Computed values

Compound & System & Method & Remark & Result \\
\hline
gaseous HfEtCl & name: chloro(ethyl)hafnium & ωB97X-D3(BJ) & - & charge on the Hf atom from Hirshfeld population analysis (HPA) 0.40 e; total Hirshfeld charge of the C₂H₅ ligand -0.17 e; charge on the Cl atom from Hirshfeld population analysis (HPA) -0.23 e \\
gaseous B(NMe3) & name: (trimethylamine)boron & ωB97M-V//ωB97X-D3(BJ) & not checked against measurements & vertical ionization potential 5.25 eV; adiabatic ionization energy 5.05 eV \\
TiCp2Me2 adsorbed on α-cristobalite SiO2(101) with 4.9 single silanols per nm² & undissociated, 0.61 molecules/nm² & ωB97M-V//r2SCAN+rVV10 & the same calculation in r2SCAN+rVV10 missed its lab check & binding energy to the surface (negative if bound) -0.88 eV \\
InGaZnO4 (amorphous) & reaction In-O + H2O → In-OH + H-O of one molecule with one In-O bond, at one 2.27 Å bond picked as typical, with the attacked In bonded to 6 O, and the leaving O to 2 Ga, 1 Zn and 1 In at angles of 95°, 96° and 96° to the bond & rev-vdW-DF2 on r2SCAN+rVV10 geometries & barely checked against measurements; a learned potential made the glass; other bonds change too; probably about 0.2 eV too low, to judge by coupled cluster on molecules; the search is unsure in glasses with a metal; includes the molecule's move from another atom, where it may react more easily; the attacked bond doesn't fully break; a higher saddle may lie on the way & activation energy Ea from the lowest-energy pre-reaction state at the bond 0.85 eV \\
TS3 for Si–N cleavage in Si(OH)3-NHSi(OH)3 (Si3N4 cluster model) by OH⁻ in water & 3 further explicit waters, etchant at 1 mol/L, associative path; at this point: Si-N breaks & ωB97M-V/SMD//B3LYP-D4 & - & Wiberg bond order (WBO) of the silicon–nitrogen bond to the leaving group 0.22; q_IAO(central Si) 1.89 e; partial charge on the leaving nitrogen from intrinsic atomic orbital analysis -1.00 e \\
Cl_ad on Ru(0001) & - & detailed balance with unit sticking on optB88-vdW//rev-vdW-DF2 & the same calculation in rev-vdW-DF2 missed its lab check on binding energies & log10(kd/s⁻¹) for desorption at 200 °C -26.9; log10(kd/s⁻¹) for desorption at 300 °C -19.7; log10(kd/s⁻¹) for desorption at 400 °C -14.6 \\
wurtzite AlN doped with In (16.7% of all cation sites), with the dopants restricted to alternating c-planes & unstrained single-domain Al40In8N48 supercell & r2SCAN & not checked against measurements & piezoelectric constant e33 1.27 C/m²; piezoelectric constant e31 -0.56 C/m²; piezoelectric constant e15 -0.35 C/m²; piezoelectric stress constant e31,f of a clamped thin film -0.92 C/m² \\
adlayer of NH on the Si-terminated (111) surface of C54 TiSi2 & slab area 1.36 × 10⁻¹⁴ cm² per cell & rev-vdW-DF2 & not checked against measurements; the surface itself rearranges & mean reaction energy per adsorbate for forming the adlayer from NH3(g) and H2(g), at 2.2 nm⁻² -0.54 eV; mean reaction energy per adsorbate for forming the adlayer from NH3(g) and H2(g), at 4.4 nm⁻² -0.50 eV; mean reaction energy per adsorbate for forming the adlayer from NH3(g) and H2(g), at 11.0 nm⁻² -0.50 eV; mean reaction energy per adsorbate for forming the adlayer from NH3(g) and H2(g), at 13.2 nm⁻² -0.51 eV; mean reaction energy per adsorbate for forming the adlayer from NH3(g) and H2(g), at 15.4 nm⁻² -0.48 eV; mean reaction energy per adsorbate for forming the adlayer from NH3(g) and H2(g), at 16.1 nm⁻² -0.47 eV \\
H-adsorbed RuAl(110) (θ = 1.0 H/nm², initially adsorbate-free surface) & periodic surface cell, 1.00 nm² in area & rev-vdW-DF2//r2SCAN+rVV10 & r2SCAN+rVV10 missed its lab check on level shifts; r2SCAN+rVV10's magnetism here may be an artefact & work function (WF) 4.93 eV; work function change upon surface modification 0.01 eV \\
Al2SiO5 (amorphous) & reaction Si-O + HF → Si-F + H-O of one molecule with one Si-O bond, single representative site, bond length 1.64 Å, bond angle 129° at the leaving O, nearest neighbors 4 O for the attacked Si and 1 Si and 1 Al for the leaving O & PBE0-D3(BJ) on r2SCAN+rVV10 geometries & a learned potential made the glass; the molecule splits at another bond first & theoretical Γ–Γ gap of the periodic cell in the product configuration 6.43 eV \\
cyclo[CH(Si)CHCHCHCH] adsorbed on Si-terminated ZrSi2(021) (axes c < a < b) & - & rev-vdW-DF2 & - & net QTAIM charge on the adsorbate -0.18 e; Δφ on adsorption at 0.92 nm² per adsorbate -0.53 eV; largest harmonic frequency of the adsorbed species 3138 cm-1 \\
2H-AlN & Y-for-Al substitution complexed with an Al monovacancy, M_tot = 2 μ_B at q = +1, M_tot = 3 μ_B at q = 0, metastable state at q = +1 & DD-r2SCAN & the same atoms are lower as another defect; may be a broken-symmetry spin state; the spin is unsure & mass-weighted atomic displacement between the relaxed +1 and 0 charge states 2.09 amu^½ Å; ΔR_max between charge states +1 and 0 0.19 Å \\
gas-phase dissociation IrCp(C2Me2)(CO)⁻ (rearranged) → Ir(C2Me2)(CO)⁻ + Cp & C2Me2: 2-butyne & ωB97M-V//ωB97X-D3(BJ) & not checked against measurements & dissociation energy D_0 2.37 eV \\
atomic C adsorbed on Al/Ni-terminated NiAl(110) precovered with 10.7 O per nm² & 0.94 nm² cell & r2SCAN+rVV10//rev-vdW-DF2 & the same calculation in rev-vdW-DF2 missed its lab check on clean surfaces; the surface itself rearranges & formation energy relative to CH4(g) and H2(g) 2.42 eV; shift in adsorption energy vs. the clean surface (positive if weaker) 0.34 eV \\
bare Rh(111) & Cl atom (in CH3Cl2Si; bonded to Si, and to Rh of the surface; one of 2 alike) of reacted SiMeCl3 (split into CH3Cl2Si (on Rh) and Cl (on Rh)), coverage 1.01 per nm² & r2SCAN on r2SCAN+rVV10 geometries & other products may be lower & ground-state Bader charge of Cl -0.67 e; Bader charge of Cl with the core hole (hole charge included) -0.08 e; increase in the adsorbate's Bader electron population with the core hole (an overestimate of the charge transfer) 0.69 \\
amorphous Al2O3 with 7.2 OH per nm² & MoCl5 adsorbed on a full inhibitor layer of isopropanol (bound by iPrOH + OH* → C3H7O* + H2O; 3.6 per nm²), less one molecule per cell,, 1.11 nm² cell & transition-state theory on rev-vdW-DF2//r2SCAN+rVV10 & not checked against measurements; one patch of a glass that a learned potential made; the slab has a lower form; with estimated vibrations & log10(k_des/s⁻¹) for molecular desorption at 250 °C 12.7 \\
a-In–Ga–Zn–O with cation ratio In:Ga:Zn = 2:2:1 & Zn atom (bonded to 5 O; 2.79 Å from the defect) at interstitial H (charge +1; as a hydroxyl; nearest metals Zn at 2.4 Å, In at 2.6 Å, In at 2.7 Å, Zn at 2.8 Å and Ga at 2.9 Å) & HSE06 on r2SCAN geometries & such values missed their lab check; a learned potential made the glass & C_Q (e²qQ/h) of ⁶⁷Zn -14.5 MHz \\
gaseous triisopropoxooxovanadium (VO(OiPr)3) & C atom (bonded to 3 H and C; one of 6 alike), gas phase, single molecule & PBEsol ΔSCF on r2SCAN+rVV10 geometries & its lab check passed, but lacked some of these elements & vacuum-referenced C 1s core-level binding energy calibrated against one experimental peak 290.33 eV; shift in C 1s core ionisation energy relative to carbon attached to 4 H in CH4 gas -0.51 eV \\
gaseous ScCp2(OiPr) & - & PBE0-D3(BJ) & - & minimum Sc-C distance from the central atom to a ligand 2.472 Å; longest center-to-ligand Sc-C distance 2.501 Å; d(Sc-O), centre to ligand 1.888 Å; partial charge on the central Sc from IAO population analysis 1.34 e; q_Bader(Sc), central atom 1.90 e \\
the gas-phase dissociative electron attachment e⁻ + Rh(C5Me5)(C2H4) → Rh(C2H4)⁻ + C5Me5 & - & PBE0-D3(BJ)//ωB97X-D3(BJ) & not checked against measurements & thermochemical threshold at 0 K 2.67 eV \\
NbCl5/Ge(100) adsorption system, bare p(2×2) substrate with buckled dimers & undissociated, 0.78 molecules/nm² & r2SCAN+rVV10 in VASP & this method missed its lab check; partly dissociated, with a bond stretched by over 18% & binding energy to the surface (negative if bound) -1.93 eV \\
a 5-layer stack of WSe2 in AbA CaC AbA BaB AbA stacking & sites lettered from the bottom, anions in capitals & r2SCAN+rVV10 & not checked against measurements & ⟨φ⟩_2 − ⟨φ⟩_1 (layer averages of the electrostatic potential at the atoms, numbered from the lowest layer) 53.5 mV; transferred electron density Δn from layer 1 (lower) to layer 2 (upper) -1.51 ×10¹² cm⁻²; ⟨φ⟩_3 − ⟨φ⟩_2 (layer averages of the electrostatic potential at the atoms, numbered from the lowest layer) -47.0 mV; transferred electron density Δn from layer 2 (lower) to layer 3 (upper) 1.46 ×10¹² cm⁻²; ⟨φ⟩_4 − ⟨φ⟩_3 (layer averages of the electrostatic potential at the atoms, numbered from the lowest layer) -1.0 mV; transferred electron density Δn from layer 3 (lower) to layer 4 (upper) -0.02 ×10¹² cm⁻² \\
pristine m-HfO2(-111) surface & band of the rock of CH3 bonded to Si (the highest in wavenumber of 3 such; 3 modes per cell) at the reacting site after the step SiMe3(NMe2) → SiMe3* + NMe2*, computational cell 1.3 nm² in area & PBEsol & such values missed their lab check in r2SCAN+rVV10; the product may have lower forms & harmonic vibrational frequency (intensity-weighted average) 819 cm-1 \\
4H-SiC with SiO2 films on its polar faces & Si atom (bonded to 4 C at 1.81 to 1.94 Å; bonded to the added C; 3.3 Å into the 4H-SiC from the interface at the Si face (0001) of 4H-SiC) at interstitial C (charge 0; spin moment 2 μB; 4.2 Å into the 4H-SiC from the interface at the Si face (0001) of 4H-SiC) in a stack & HSE06 ΔSCF & atoms' shifts narrowly missed their lab check; one small model of the interface; the mean of any spin-split line; the frozen core made Si's shifts 12% too large in test molecules & Si 2p binding energy minus its average over interior sites of the 4H-SiC without the defect -0.16 eV \\